Simulation summary

Ag2InBS4(100) surface in I-4, tetragonal, film 13.9 angstroms in thickness by HSE06 -> valence band maximum below the vacuum level 5.79 eV
Sc5IrIn4(110) surface in P4/mmm, tetragonal, film 4.5 angstroms in thickness by r2SCAN -> E_surf 1.10 J/m2